[AM05] Na2Ti6O13 (sodium hexatitanate) (C2/m, no. 12): lattice constant a = 15.126 Å, lattice constant b = 3.730 Å, lattice constant c = 9.174 Å, cell angle β = 99.08 degrees